Simulation summary

crystal & symmetry & method & result \\
\hline
tetragonal Ir1 Ni3 Sc2 Si4 & P-4m2 & r2SCAN & field gradient Vzz (Sc) 1.54 ×10²¹ V/m²; field gradient's asymmetry (Sc) 0.09; quadrupole coupling size (Sc) 8.21 MHz; highest NQR line (Sc) 1.76 MHz \\
monoclinic Bi4 O11 V2 & P2/c & r2SCAN & field gradient Vzz (V) -4.13 ×10²¹ V/m²; field gradient's asymmetry (V) 0.31; quadrupole coupling size (V) 5.19 MHz; highest NQR line (V) 1.10 MHz \\
monoclinic Ba2 S6 Sc1 U1 & P2_1/c & r2SCAN+rVV10 & field gradient Vzz (Ba) -3.95 ×10²¹ V/m²; field gradient's asymmetry (Ba) 0.88; quadrupole coupling size (Ba) 22.5 MHz; highest NQR line (Ba) 12.6 MHz; field gradient Vzz (Sc) 0.34 ×10²¹ V/m²; field gradient's asymmetry (Sc) 0.12 \\
YSc3Au2 & Pmc21 & r2SCAN & field gradient Vzz (Y) -2.09 ×10²¹ V/m²; field gradient's asymmetry (Y) 0.67 \\
SiHTe & C2/m & r2SCAN+rVV10 & field gradient Vzz (Te) -59.1 ×10²¹ V/m²; field gradient's asymmetry (Te) 0.45 \\
orthorhombic Co1 Cu1 In4 Sc2 & Amm2 & r2SCAN & field gradient Vzz (Co) 3.40 ×10²¹ V/m²; field gradient's asymmetry (Co) 0.07; quadrupole coupling size (Co) 34.6 MHz; highest NQR line (Co) 7.40 MHz; field gradient Vzz (Cu) 2.64 ×10²¹ V/m²; field gradient's asymmetry (Cu) 0.53 \\
triclinic Cl8 K1 Ta1 Tl2 & P-1 & r2SCAN+rVV10 & field gradient Vzz (K) -3.04 ×10²¹ V/m²; field gradient's asymmetry (K) 0.54; quadrupole coupling size (K) 4.43 MHz; highest NQR line (K) 2.32 MHz; field gradient Vzz (Tl) 23.0 ×10²¹ V/m²; field gradient's asymmetry (Tl) 0.81 \\
tetragonal As3 Ga1 La2 Pt4 & P-4m2 & r2SCAN & field gradient Vzz (La) -3.49 ×10²¹ V/m²; field gradient's asymmetry (La) 0.31; quadrupole coupling size (La) 17.4 MHz; highest NQR line (La) 3.69 MHz; field gradient Vzz (Ga) -5.79 ×10²¹ V/m²; field gradient's asymmetry (Ga) 0.00 \\
triclinic Ca1 Fe2 O14 P4 & P-1 & r2SCAN+U & field gradient Vzz (Ca) 4.21 ×10²¹ V/m²; field gradient's asymmetry (Ca) 0.62; quadrupole coupling size (Ca) 4.15 MHz; highest NQR line (Ca) 0.854 MHz \\
cubic Ca1 F6 Rb2 V1 & Fm-3m & r2SCAN+U & field gradient Vzz (Rb) 0.00 ×10²¹ V/m²; field gradient Vzz (Ca) 0.00 ×10²¹ V/m²; field gradient Vzz (V) 0.00 ×10²¹ V/m²; field gradient Vzz (F) 3.92 ×10²¹ V/m²; field gradient's asymmetry (F) 0.00 \\
hexagonal In2 La1 Rh3 & P6/mmm & r2SCAN & field gradient Vzz (La) 15.9 ×10²¹ V/m²; field gradient's asymmetry (La) 0.00; quadrupole coupling size (La) 79.3 MHz; highest NQR line (La) 17.0 MHz; field gradient Vzz (Rh) -14.2 ×10²¹ V/m²; field gradient's asymmetry (Rh) 0.70 \\
tetragonal Al9 Ba1 Cu2 & I4_1/amd & r2SCAN & field gradient Vzz (Ba) -1.31 ×10²¹ V/m²; field gradient's asymmetry (Ba) 0.00; quadrupole coupling size (Ba) 7.49 MHz; highest NQR line (Ba) 3.75 MHz; field gradient Vzz (Cu) -0.34 ×10²¹ V/m²; field gradient's asymmetry (Cu) 0.16 \\